formula; system; method; remark; result
hydroxyl-covered monoclinic HfO2(-111) with OH densities of 2.3 nm⁻² (terminal) and 2.3 nm⁻² (bridging); "surface O atom (bonded to 2 H and Hf; donating an H bond to O; 0.2 Å above the adsorbate-free surface's top heavy atom) beside intact adsorbed Mo(CO)6, coverage 0.76 per nm²"; PBEsol ΔSCF on r²SCAN+rVV10 geometries; "its lab check passed, but had no case like this; a bond of the surface opens"; "oxygen 1s ionisation energy referred to the adsorbate-free surface's vacuum level after calibration against a single measured line 539.38 eV; O 1s chemical shift referenced to the substrate's own O 1s line 4.03 eV"
α-cristobalite SiO2(101) surface with 4.9 single silanol groups per nm²; "O atom (in ClH3MoO3; bonded to H and Mo; donating an H bond to O) of the adsorbed product of the step O-MoCl2(OH)2* + H2O → O-MoCl(OH)3* + HCl (earlier: MoCl5 binds at O-H and loses Cl as HCl, then H2O replaces the grafted group's Cl with OH, releasing HCl (twice)), coverage 0.61 per nm²"; r²SCAN ΔSCF on r²SCAN+rVV10 geometries; "its lab check passed, but had no case like this; the product may have lower forms"; "oxygen 1s ionisation energy referred to the adsorbate-free surface's vacuum level after calibration against a single measured line 537.35 eV; O 1s chemical shift referenced to the substrate's own O 1s line -0.62 eV; O 1s core-level shift excluding final-state screening, relative to the same line of the substrate 0.46 eV; ΔBE_final(O 1s) vs. substrate peak -1.08 eV"
bare non-crystalline Al2O3; "O atom (in OH; bonded to H, and to Al of the surface; accepting an H bond from O) of reacted H2O (split into OH (on Al) and H (on O)), coverage 0.90 per nm²"; HSE06 ΔSCF on r²SCAN+rVV10 geometries; "one small patch, and a learned potential made the glass; other products may be lower"; "oxygen 1s ionisation energy referred to the adsorbate-free surface's vacuum level after calibration against a single measured line 537.84 eV; O 1s chemical shift referenced to the substrate's own O 1s line 1.02 eV"